Computed values

Task: estimate the HSE06 result for the (100) surface of HfZrSn2S8 (I-4m2) (12.5 Å film).
Answer: calculated E_gap 1.40 eV